With transition-state theory on r2SCAN+rVV10, we obtain for tetrakis(dimethylamido)hafnium adsorbed on a full inhibitor layer of acetic acid (bound by AcOH + OH* → C2H3O2* + H2O; 4.1 per nm²) on amorphous MoO3 with 4.1 OH per nm² (a model of molybdenum's native oxide) (1.46 nm² cell, gas at 10 Pa) (remark: not checked against measurements; a structure isn't fully relaxed; includes a rearrangement of the surface; one patch of a glass that a learned potential made; the reference layer relaxed to a lower form; with estimated vibrations) a log10 of the equilibrium fractional coverage by the intact molecule at 250 °C, ignoring reactions of -1.1. With DD-r2SCAN, we obtain for an oxygen divacancy (VO–VO) in o-HfO2 (Pca2_1) (in its lowest form at each charge) (remark: the pair may not be bound; not checked against measurements) a lowest eigenvalue of the elastic dipole tensor in charge state +4, with the Fermi level at the VBM (positive for lattice expansion) of -6.3 eV, an intermediate principal value of the elastic dipole tensor (positive = expansive) for charge state +4, Fermi level at the VBM of -1.1 eV and a largest elastic dipole eigenvalue at charge +4, Fermi energy at the valence-band maximum (positive if the lattice expands) of 6.9 eV. With r2SCAN+rVV10//rev-vdW-DF2, we obtain for the elementary step CH2NCH2CH2N* → CHNCH2CH2N* + H* at the Al/Ni-terminated (110) surface of NiAl (remark: the same calculation in rev-vdW-DF2 missed its lab check) an activation barrier relative to the adsorbed reactant of 0.81 eV. With r2SCAN on r2SCAN+rVV10 geometries, we obtain for a surface Si atom (bonded to F and 2 Si, and to O of the adsorbate; 1.4 Å below the adsorbate-free surface's top heavy atom; one of 2 alike) beside reacted N2O (split into N2 (with no bond to the surface) and O (on Si)) on 2×1-reconstructed Si(100) slab with both atoms of every dimer singly F-terminated (coverage 0.85 per nm²) (remark: other products may be lower) a Bader charge on Si in the ground state of 1.70 e and a final-state partial charge on Si from Bader analysis, including the charge of the core hole of 0.94 e. With r²SCAN, we obtain for an O atom (bonded to 1 In, 1 Ga and 2 Zn at 1.97 to 2.14 Å) in amorphous InGaZnO4 (cooled at 3 K/ps) (defect-free, quenched sample 1) (remark: such values missed their lab check; a learned potential made the glass) a ¹⁷O quadrupole coupling C_Q (eQV_zz/h) of -1.14 MHz and an EFG asymmetry parameter η of 0.78. Calculations on a Si dangling orbital (•Si≡Ge2O) in the near-interface region of HfO2/SiO2 on (001)-oriented Si0.75Ge0.25 strained to the Si lattice (0.4 Å into the Si0.75Ge0.25 from interface 4, the lower (001) face of Si0.75Ge0.25 against SiO2, total charge 0, reaction: Si-H → bare Si + H on a nearby anion) with RPBE (remark: one path at one site in one model; no saddle lies above both ends; the same calculation in HSE06 missed its lab check) yield a ΔE‡ (forward) of 2.29 eV. Calculations on O vacancy near the amorphous Al2O3/amorphous InGaZnO4 interface (0.4 Å into the amorphous Al2O3 from interface 2, total charge +1, reaction: H in the O vacancy → the vacancy + H on a nearby anion) with r²SCAN (remark: one path at one site in one model; not checked against measurements) yield a ΔE‡ (forward) of 1.58 eV. With B3LYP-D4/C-PCM, we obtain for the aqueous cleavage of the Si-Si bond of Si(OH)3-SiH3 (a cluster model of silicon) by F⁻ (2 further explicit waters, etchant at 1 mol/L, associative path) (remark: this method missed its lab check; B3LYP-D4 and ωB97M-V disagree, so the saddle may be misplaced) a Gibbs energy change at 25 °C on going from the structure at the foot of the ωB97M-V barrier to the one at its top of 68.8 kJ/mol. With optB88-vdW on rev-vdW-DF2 geometries, we obtain for an ordered monolayer of the thiol C2H6S (R-SH → RS* + ½ H2, R = ethyl) on bare (100) surface of TiN (remark: this kind of calculation missed its lab check) an energetically most favorable coverage on a per-molecule basis (out of 3.2, 3.74 and 4.48) of 4.48 molecules/nm². With HSE06-D3(BJ)//r2SCAN+rVV10, we obtain for the reaction Al* + F* + SiCl4(g) → AlCl* + SiFCl3(g) at a top Al atom (originally bonded to 3 N and 3 F) on AlN(0001), with three F for every four top Al atoms (1.33 nm² cell) (remark: not checked against measurements; the polar slab has an unscreened field) a ΔE_rxn for the ligand-uptake step of -0.65 eV. Calculations on Cl on O's site next to a vacancy of O in monoclinic ZrO2 (P21/c) (charge -2, spin 1/2, on the O site with 4 Zr at a mean 2.21 Å and the O site with 3 Zr at a mean 2.09 Å, about C1 symmetry, nucleus: Zr with 7 O at 2.06 to 2.25 Å, 3.44 Å from the atom with the most spin) with r2SCAN on HSE06 geometries (remark: not checked against measurements) yield a quadrupole interaction constant eQV_zz/h for zirconium-91 of -26.7 MHz. With PBE0-D3(BJ)//ωB97X-D3(BJ), we obtain for the dissociation of gaseous C(OH) into C and OH (remark: not checked against measurements) a D_0 of 5.64 eV.